First-principles data

Mo-Ru-Co compound MoRuCo in Amm2, +0.5% biaxial strain in the (001) plane by MGGAC => electronic density of states near the Fermi level (within about 0.2 eV) 0.924 states/eV per atom
Ba₂NaO₆Br in Fm3̄m by MACE-MPA-0 (machine-learned potential) => enthalpy of formation -1.5 eV per atom